DFT results

periclase (MgO), substitutional palladium on the magnesium site, in its lowest form at each charge
functional: hybrid DFT (HSE06)
remark: not checked against measurements
charge-state -1 relaxation volume, Fermi level pinned to the valence band edge: 10.5 Å³
relaxation volume ΔV_rel of the -1 charge state, Fermi energy at the conduction band edge: 0.1 Å³

α-GaN, fluorine at an interstitial site neighboring substitutional magnesium on the gallium site, in its lowest form at each charge
functional: hybrid DFT (HSE06)
remark: not checked against measurements
charge-state -2 relaxation volume, Fermi level pinned to the valence band edge: 11.7 Å³
relaxation volume ΔV_rel of the -2 charge state, Fermi energy at the conduction band edge: -0.5 Å³
slope of defect formation energy vs. (001) biaxial tensile strain, charge state -2, Fermi level at VBM: -175 meV/%
rate of change of the formation energy with uniaxial-stress tensile strain along [100], q = -2, Fermi energy at the valence band edge, lowest value over orientations: -65 meV/%
max. dE_f/dε over orientations (uniaxial stress ∥ [100], tensile ε > 0, q = -2, E_F = E_VBM): -57 meV/%

diamond (C), fluorine at an interstitial site, in the lowest form on its migration path
functional: DFT (r2SCAN)
remark: this method missed its lab check
charge-state +1 relaxation volume, Fermi level pinned to the valence band edge: 10.6 Å³
relaxation volume ΔV_rel of the +1 charge state, Fermi energy at the conduction band edge: 11.4 Å³

beta-Ga2O3 (space group #12), substitutional arsenic on the gallium site, in its lowest form at each charge
functional: DD-r2SCAN
remark: not checked against measurements
charge-state +2 relaxation volume, Fermi level pinned to the valence band edge: 1.0 Å³
relaxation volume ΔV_rel of the +2 charge state, Fermi energy at the conduction band edge: 15.3 Å³
slope of defect formation energy vs. (001) biaxial tensile strain, charge state +2, Fermi level at VBM: -3 meV/%
linear coefficient of E_f(ε) for uniaxial stress in the [100] direction, ε > 0 in tension, charge state +2, ε_F at the VBM: -10 meV/%

diamond cubic Si, nitrogen at an interstitial site neighboring carbon at an interstitial site, in its lowest form at each charge
functional: DD-r2SCAN
V_rel (q = 0): 16.7 Å³
lower bound over defect orientations of the formation energy change per unit tensile biaxial strain in the (001) plane, defect charge 0: -224 meV/%
(dE_f/dε_∥)_max over orientations, (001) biaxial strain, tension positive, q = 0: 55 meV/%
strain derivative of the defect formation energy for uniaxial stress along [110] (tensile strain positive), charge state 0, minimum over defect orientations: -173 meV/%
dE_f/dε for uniaxial stress ∥ [110] (ε > 0 in tension, q = 0, max. over orientations): 41 meV/%

InGaZnO4 (space group #10), substitutional antimony on the gallium site, with its cations ordered, in its lowest form at each charge
functional: DFT (r2SCAN)
remark: not checked against measurements
charge-state +2 relaxation volume, Fermi level pinned to the valence band edge: 13.0 Å³
relaxation volume ΔV_rel of the +2 charge state, Fermi energy at the conduction band edge: 19.4 Å³
slope of defect formation energy vs. (001) biaxial tensile strain, charge state +2, Fermi level at VBM: 44 meV/%
linear coefficient of E_f(ε) for uniaxial stress in the [100] direction, ε > 0 in tension, charge state +2, ε_F at the VBM: -10 meV/%

orthorhombic NiSi (space group #62), nickel vacancy neighboring substitutional silver on the nickel site, in the lowest form on its migration path
functional: DFT (r2SCAN)
remark: a rival form or path lies close; not checked against measurements
V_rel: 4.3 Å³

monoclinic HfO2 (space group P21/c), interstitial Co, in its lowest form at each charge
functional: hybrid DFT (HSE06)
remark: not checked against measurements
charge-state +1 relaxation volume, Fermi level pinned to the valence band edge: 6.0 Å³
relaxation volume ΔV_rel of the +1 charge state, Fermi energy at the conduction band edge: 6.1 Å³

θ-Al2O3 (space group C2/m), vacancy of O, in its lowest form at each charge
functional: DFT (r2SCAN)
remark: not checked against measurements
charge-state +2 relaxation volume, Fermi level pinned to the valence band edge: 1.9 Å³
relaxation volume ΔV_rel of the +2 charge state, Fermi energy at the conduction band edge: 16.3 Å³
slope of defect formation energy vs. (001) biaxial tensile strain, charge state +2, Fermi level at VBM: 67 meV/%
linear coefficient of E_f(ε) for uniaxial stress in the [100] direction, ε > 0 in tension, charge state +2, ε_F at the VBM: 46 meV/%

beta-SiC, substitutional phosphorus on the silicon site neighboring substitutional boron on the carbon site, in its lowest form at each charge
functional: DD-r2SCAN
remark: not checked against measurements
V_rel (q = 0): 2.5 Å³
strain derivative of the formation energy in charge state 0 under tensile biaxial strain in the (001) plane: -49 meV/%
strain derivative of the defect formation energy for uniaxial stress along [110] (tensile strain positive), charge state 0, minimum over defect orientations: -27 meV/%
dE_f/dε for uniaxial stress ∥ [110] (ε > 0 in tension, q = 0, max. over orientations): -25 meV/%

beta-Si3N4, hydrogen at an interstitial site neighboring substitutional carbon on the silicon site, in its lowest form at each charge
functional: DD-r2SCAN
remark: not checked against measurements
charge-state +1 relaxation volume, Fermi level pinned to the valence band edge: -3.0 Å³
relaxation volume ΔV_rel of the +1 charge state, Fermi energy at the conduction band edge: -0.7 Å³
slope of defect formation energy vs. (001) biaxial tensile strain, charge state +1, Fermi level at VBM: -78 meV/%
rate of change of the formation energy with uniaxial-stress tensile strain along [100], q = +1, Fermi energy at the valence band edge, lowest value over orientations: -78 meV/%
max. dE_f/dε over orientations (uniaxial stress ∥ [100], tensile ε > 0, q = +1, E_F = E_VBM): 82 meV/%

PdSi (space group Pnma), Si on Pd's site
functional: DFT (r2SCAN)
relaxation volume in a 192-site supercell: 4.2 Å³
distance from the point-defect atom to the closest silicon atom: 2.39 angstrom
off-centre displacement of the Si defect atom from its site: 0.25 angstrom
Bader charge of the Si defect atom: 0.16 e